Simulation summary

1. freestanding (100)-oriented Hf0.5Zr0.5O2 thin film 6 cation layers thick, cut from the ferroelectric orthorhombic Pca2_1 phase, polar axis: c, ordering: alternate Hf and Zr planes, adsorbate loading per face: 2 NH3 per 26 Å²: r2SCAN on r2SCAN+rVV10 geometries (remark: not checked against measurements; sensitive to the arrangement of H) vacuum level difference between the polar faces (positive minus negative) -0.32 eV